First-principles data

Within EV93, CaF₄H₂ [Fddd] is found to have a reciprocal of the direction-averaged inverse hole effective mass of 4.459 mₑ.

Within DFT (PBEsol), LiSr₂CuO₄ (lithium strontium copper oxide) [P4/mmm] is found to have a reciprocal of the direction-averaged inverse hole effective mass of 0.979 mₑ, a modulus of rigidity (Hill average) of 57.19 GPa, an isotropic Young's modulus in the Voigt–Reuss–Hill (VRH) scheme of 144.6 GPa, an elastic stiffness coefficient c11 of 245.1 GPa, an elastic stiffness coefficient c12 of 44.45 GPa and an elastic stiffness coefficient c13 of 41.18 GPa.

Within LAK, BeCd₅S₃Te₃ [Cm] is found to have a reciprocal of the direction-averaged inverse hole effective mass of 0.376 mₑ.

C₁₀H₈BrSb₃O₂ [P2₁/m] was studied in DFT-LDA, where its reciprocal of the direction-averaged inverse hole effective mass equals 0.661 mₑ.

Within TPSS, Ni₂PdPtSi₄Ti₄ [Pm] is found to have a reciprocal of the direction-averaged inverse hole effective mass of 1.216 mₑ.

Within MS0, PbCdSnS₃ (lead cadmium tin sulfide) [P3m1] is found to have a reciprocal of the direction-averaged inverse hole effective mass of 0.478 mₑ.

Within DFT (PBEsol), CdTiO₃ (cadmium titanium oxide) [P1̄] (at the lattice parameters of CuTiO₃) is found to have a reciprocal of the direction-averaged inverse hole effective mass of 1.545 mₑ.

Within DFT (PBEsol), Li3CrO8 [I-42m] (remark: doubtful) is found to have a reciprocal of the direction-averaged inverse hole effective mass of 2.513 mₑ.

Within DFT (PBEsol), BaSbH [P1] (-1.5% biaxial strain in the (010) plane) (remark: doubtful: the gap is so narrow that the bands may be inverted) is found to have a reciprocal of the direction-averaged inverse hole effective mass of 0.374 mₑ.

Within r²SCAN+rVV10, Ga₂SSe₂ [R3m] (remark: doubtful: the cells may differ in a second way, such as a distortion that only some of them made, so their differences needn't come from the stated change) is found to have a reciprocal of the direction-averaged inverse hole effective mass of 0.714 mₑ, a modulus of rigidity (Hill average) of 21.43 GPa and an isotropic Young's modulus in the Voigt–Reuss–Hill (VRH) scheme of 54.64 GPa.

MgHg₂S₃ (magnesium mercury sulfide) [Cc] was studied in DFT-LDA, where its reciprocal of the direction-averaged inverse hole effective mass equals 0.255 mₑ.

Within DFT (PBEsol), AsS₄Sc [I4̄] is found to have a reciprocal of the direction-averaged inverse hole effective mass of 1.032 mₑ.

Within AK13, HgPbS2 [P-4m2] is found to have a reciprocal of the direction-averaged inverse hole effective mass of 1.038 mₑ.

C₃H₁₂AlN [R3m] (biaxial ε∥ = +2.4%, (112̄0) plane) was studied in DFT-LDA (remark: doubtful), where its reciprocal of the direction-averaged inverse hole effective mass equals 3.317 mₑ.

Within TASK, ZnTiH6 [Fm-3m] (remark: doubtful) is found to have a reciprocal of the direction-averaged inverse hole effective mass of 0.370 mₑ.

PbSnS₂ (lead tin sulfide) [P1̄] was studied in DFT-LDA, where its reciprocal of the direction-averaged inverse hole effective mass equals 0.203 mₑ.

Br₆C₂Se [P2₁/m] (at 3 GPa) was studied in rev-vdW-DF2, where its reciprocal of the direction-averaged inverse hole effective mass equals 0.531 mₑ.

Within r2SCAN meta-GGA, SrTiPb2O6 [P4mm] (remark: doubtful) is found to have a reciprocal of the direction-averaged inverse hole effective mass of 0.824 mₑ.

Within mBJ, GeLiNO [R3̄] is found to have a reciprocal of the direction-averaged inverse hole effective mass of 1.637 mₑ.

Within DFT-LDA, AgBrCaTe [R3̄m] is found to have a reciprocal of the direction-averaged inverse hole effective mass of 0.486 mₑ.

CCa₂O₄ [Pnma] was studied in r2SCAN meta-GGA (remark: doubtful), where its reciprocal of the direction-averaged inverse hole effective mass equals 2.204 mₑ.

dry ice (CO₂) (at 2 GPa) was studied in r²SCAN-L (remark: doubtful), where its reciprocal of the direction-averaged inverse hole effective mass equals 4.258 mₑ.

Within r²SCAN+rVV10, BrPtSe [C2/m] (remark: doubtful) is found to have a reciprocal of the direction-averaged inverse hole effective mass of 1.546 mₑ.

Within DFT-LDA, C₂N₂S₂Se [Pnma] (at 1 GPa) is found to have a reciprocal of the direction-averaged inverse hole effective mass of 2.030 mₑ.